First-principles data

PET-MAD-S 1.6 (machine-learned potential) predicts that ordered AlAs0.5P0.5 [P-3m1] (superlattice period 2 + 2) has a bulk modulus B0 of 96 GPa. AM05 predicts that Ca2 Cd1 Ga6 Li1 [P-4m2] (superlattice period 1 + 1) has a computed E_gap of 0.00 eV. DFT-HSE06 predicts that ordered Hf0.5Ti0.5Pd3 [P4/mmm] (superlattice period 1 + 1) (remark: doubtful: it includes the strain energy of another functional's geometry) has an E_f of -0.90 eV per atom. DFT-r2SCAN predicts that Zr3Ti3Sn2 [P-6m2] (1 + 1 superlattice) has a DOS near EF (about ±0.4 eV) of 1.031 states/eV per atom. DFT-PBEsol predicts that hexagonal beta-CuCNS has a hole effective mass mh* harmonically averaged over directions of 0.717 m_e. SevenNet-0 (machine-learned potential) gives Bi1 Ta1 Ti1 [P4/nmm] a bulk modulus B0 of 110 GPa. PET-MAD-S 1.6 (machine-learned potential) gives V4AlInC2 [P-3m1] (2 + 2 superlattice) a V/N of 12.6 A^3/atom. SCAN+rVV10 gives ordered Sr0.5Ca0.5MgCu2 [P4/mmm] (superlattice period 1 + 1) a computed E_gap of 0.00 eV. PBEsol+DMFT predicts that Au1 Ni1 Si2 Zr1 [I-4m2] has a largest local d moment surviving at long times in the paramagnet of 0.036 Bohr magnetons, a largest unscreened (instantaneous) d-shell local moment of 0.940 Bohr magnetons and a mass enhancement m*/m of 1.083. Measurements on CaSnO3 (perovskite type, Pnma) find a density of 5.572 g/cm³ (X-ray cell volume). DFT-HSE06 gives post-perovskite CaSnO3 a lattice constant a of 3.120 angstrom, a length of lattice vector b of 10.37 angstrom, a c-axis length of 7.525 angstrom, a crystallographic density Dx of 5.643 g/cc, a mean NN distance of 2.120 angstrom and an average distance between Ca and its 8 nearest neighbours of 2.483 angstrom. r²SCAN+SOC predicts that V2IrRh [Cmmm] (2 + 2 superlattice) has a DOS near EF (about ±0.4 eV) of 0.690 states/eV per atom. LAK gives In1 Nb6 Tl1 [Pm-3] (superlattice period 1 + 1) a V/N of 20.0 A^3/atom. PET-OMat-S (machine-learned potential) gives Al4 Pt1 Rh2 [R-3m] a V/N of 15.1 A^3/atom. DFT-r2SCAN predicts that Hf2 Si2 Ta1 W1 [P21/m] (superlattice period 4 + 4) has a V/N of 16.9 A^3/atom. DFT-PBEsol gives ordered Sn0.5Ge0.5O2 [Cmmm] a V/N of 10.8 A^3/atom. DFT-r2SCAN predicts that Cr3 N1 [P6322] has a DOS near EF (about ±0.4 eV) of 0.956 states/eV per atom. DFT-r2SCAN gives ordered CuIn0.5Al0.5STe [P1] a crystallographic density Dx of 5.112 g/cc, a mean NN distance of 2.398 angstrom, a lattice constant a of 5.746 angstrom, a length of lattice vector b of 5.774 angstrom, a c-axis length of 7.016 angstrom and an average distance between Te and its 4 nearest neighbours of 2.652 angstrom. DFT-PBEsol gives LaGaSe2 [Pmn21] an electron effective mass m* of 0.51 m_e. DFT-HSE06 gives In2 Ni1 Pd1 Pt2 Y2 [P3m1] (superlattice period 1 + 1) (remark: doubtful: it includes the strain energy of another functional's geometry) an E_f of -0.95 eV per atom. DFT-r2SCAN predicts that Na1 S2 Ti1 [P-3m1] has an E_f of -1.59 eV per atom. DFT-PBEsol gives Cu2 Nb1 [Fd-3m] a DOS near EF (about ±0.4 eV) of 1.194 states/eV per atom, a spin polarization near the Fermi level of -12.25 % and a max. atomic spin moment ms of 0.481 Bohr magnetons. DFT (LDA) predicts that Ni4 Ta1 Zn1 [F-43m] has a bulk modulus B0 of 243 GPa. In experiments on VO2 (P42/mnm), the formation enthalpy is -713 kJ/mol, or -2.46 eV/atom (tetragonal). DFT-PBEsol predicts that rutile VO2 has an E_f of -2.44 eV per atom. DFT (LDA) predicts that Co1 Ir1 W2 [P4/mmm] (remark: doubtful: it includes the strain energy of another functional's geometry) has an E_f of -0.13 eV per atom. OFR2 gives Cu1 Ga1 Hf1 [P63/mmc] a DOS near EF (about ±0.4 eV) of 0.608 states/eV per atom. r²SCAN+D3(BJ)-ATM predicts that Au2 In1 Sn1 [P-3m1] (superlattice period 2 + 2) has an E_f of -0.22 eV per atom. Measurements on HfS2 (P-3m1) find a density of 6.03 g/cm³. r²SCAN+D3(BJ) gives HfS2 [P63/mmc] a crystallographic density Dx of 6.077 g/cc, a mean NN distance of 2.554 angstrom, a lattice constant a of 3.514 angstrom and an average distance between Hf and its 6 nearest neighbours of 2.554 angstrom. DFT-r2SCAN gives ordered HfZr0.5Ti0.5CSi [P1] (superlattice period 2 + 2) a DOS near EF (about ±0.4 eV) of 0.345 states/eV per atom. PET-MAD-S 1.6 (machine-learned potential) gives Ba2 Bi2 Cu1 Pt1 [P-6m2] an isotropic shear modulus μ (Hill approximation) of 22.96 GPa, a polycrystalline Young's modulus (Hill) of 59.65 GPa, an elastic stiffness coefficient c11 of 92.54 GPa, an elastic stiffness coefficient c12 of 51.86 GPa, an elastic stiffness coefficient c13 of 26.40 GPa and an elastic stiffness coefficient c33 of 66.41 GPa. PET-MAD-S 1.6+D3(BJ) (machine-learned potential) predicts that ordered Zn0.5Cd0.5As2 [F222] (superlattice period 1 + 1) has an isotropic shear modulus μ (Hill approximation) of 25.94 GPa, a polycrystalline Young's modulus (Hill) of 65.97 GPa, a Γ-point frequency of the computational cell's topmost phonon branch of 261.1 1/cm, a ν (Hill average) of 0.272, a longitudinal sound velocity vl (polycrystalline) of 3.778 km/s and a transverse wave speed cT in a polycrystalline solid of 2.116 km/s. DFT-HSE06 predicts that Ca1 Cd1 P1 [C2/m] has a computed E_gap of 1.47 eV. PET-OMat-S (machine-learned potential) predicts that Co2 Fe2 Ir1 Ni1 [P21] (superlattice period 2 + 2) has an E_f of 0.01 eV per atom.